Computed values

amorphous SiO2 with 4.1 OH per nm², reacted 1,3-dimethylimidazol-2-ylidene (turned into C5H9N2 (with H from the slab, with no bond to the surface)), coverage 0.69 per nm² by r2SCAN on r2SCAN+rVV10 geometries (remark: one small patch, and a learned potential made the glass; the surface is metastable, as it has a lower form; other products may be lower) -> shift of the vacuum level by the adsorbate (relative to the adsorbate-free surface) -0.49 eV
amorphous Al2O3 with 7.2 OH per nm², intact adsorbed TiBr4, coverage 0.90 per nm² by r2SCAN on r2SCAN+rVV10 geometries (remark: one small patch, and a learned potential made the glass; the surface is metastable, as it has a lower form; partly dissociated, with a bond stretched by over 18%; a bond of the surface opens) -> shift of the vacuum level by the adsorbate (relative to the adsorbate-free surface) 1.17 eV
(2×1)-reconstructed Si(100) surface with each dimer atom capped by one H, intact adsorbed InCl3, surface coverage 0.85 nm⁻² by r2SCAN on r2SCAN+rVV10 geometries (remark: at best metastable, as a reacted form is lower) -> shift of the vacuum level by the adsorbate (relative to the adsorbate-free surface) 0.66 eV
β-Si3N4(0001) surface with 6.0 NH2 and 6.0 NH groups per nm², adsorbed product of the step Hf-N-H* + AlCl3 → Hf-N-AlCl2* + HCl (earlier: HfCl4 binds at N-H and loses Cl as HCl, then NH3 replaces the grafted group's Cl with NH2, releasing HCl (three times)), surface coverage 0.67 nm⁻² by r2SCAN on r2SCAN+rVV10 geometries (remark: the product may have lower forms) -> shift of the vacuum level by the adsorbate (relative to the adsorbate-free surface) 1.53 eV